Computed values

SevenNet-l3i5 (machine-learned potential) predicts that K3SbO3 in I-43m, no. 217 has an energy of formation of -1.55 eV per atom.

SevenNet-l3i5 (machine-learned potential) gives PbSrTi2O6 in P4mm an energy of formation of -2.72 eV per atom.

GGA-PBE gives CoPd6Si in P4/mmm, no. 123 (remark: doubtful: it includes the strain energy of another functional's geometry) an energy of formation of -0.12 eV per atom.

PET-MAD-S 1.6 (machine-learned potential) gives ScAl3N4 in Cm, no. 8 an energy of formation of -1.64 eV per atom.

PET-MAD-S 1.6 (machine-learned potential) gives GeSi3 in R3m, no. 160 an energy of formation of 0.00 eV per atom.

rev-vdW-DF2 gives W2SSe2Te in P3m1, no. 156 (P3m1 atomic arrangement with 17% mixed pairs) an energy of formation of -0.49 eV per atom.

vdW-DF gives TiSi3C4 in Pmm2, no. 25 (remark: doubtful: it includes the strain energy of another functional's geometry) an energy of formation of 0.43 eV per atom.

r2SCAN+rVV10 predicts that La2MoAl8 in P4/mmm (remark: doubtful: it includes the strain energy of another functional's geometry) has an energy of formation of -0.19 eV per atom.

SevenNet-0 (machine-learned potential) gives PtNiCu4Ga4 in P4mm, no. 99 an energy of formation of -0.17 eV per atom.

PBEsol+D3 predicts that ZnAlGaSe4 in I-4, no. 82 (remark: doubtful: it includes the strain energy of another functional's geometry) has an energy of formation of -0.71 eV per atom.

DFT-LDA predicts that Sn2SbAuTe5 in P3m1, no. 156 has an energy of formation of -0.12 eV per atom.

RPBE predicts that Hf2TiNbN4 in Pmmm, no. 47 (remark: doubtful: it includes the strain energy of another functional's geometry) has an energy of formation of -1.52 eV per atom.

rVV10 gives VCoP2S6 in C2, no. 5 an energy of formation of -0.48 eV per atom.

GGA-PBEsol predicts that CsCuCl3 in P63/mmc, no. 194 has an energy of formation of -1.17 eV per atom.

GGA-PBEsol predicts that TiWO5 in Pmc21, no. 26 has an energy of formation of -2.40 eV per atom.

GGA-PBE predicts that BaPbTi2O6 in Fm-3m, no. 225 has an energy of formation of -2.67 eV per atom.

GGA-PBEsol gives YNbO4 in P21/c (remark: doubtful: it includes the strain energy of another functional's geometry) an energy of formation of -3.10 eV per atom.

PET-MAD-S 1.6 (machine-learned potential) gives Au2PdIn in P4/mmm, no. 123 an energy of formation of -0.30 eV per atom.

GGA-PBEsol gives BiPS4 in I-4, no. 82 an energy of formation of -0.36 eV per atom.

GGA-PBEsol predicts that CoPtFe in P3m1, no. 156 has an energy of formation of 0.02 eV per atom.

SevenNet-0 (machine-learned potential) gives Zn2HfSiO6 in R3, no. 146 an energy of formation of -2.36 eV per atom.

SevenNet-l3i5 (machine-learned potential) predicts that perovskite-type ErRh3C has an energy of formation of -0.57 eV per atom.

GGA-PBE gives SnSiC2 in P-4m2, no. 115 (remark: doubtful: it includes the strain energy of another functional's geometry) an energy of formation of 0.36 eV per atom.

DFT-LDA predicts that Ru2Ni3Si10 in I4/mmm, no. 139 has an energy of formation of -0.43 eV per atom.